First-principles data

the reaction TiO(CH3CH(CH3)O)* → Ti(CH3CH(CH3)O)* + O* on N/Ti-terminated TiN(100) | rev-vdW-DF2 | Ti-O bond length in the transition state (breaking bond) 4.22 Å | absolute value of the transition-state imaginary frequency, frozen slab 22 cm^-1 | net Bader charge of the adsorbate at the transition state -0.38 e | ZPE correction to Ea,fwd -0.02 eV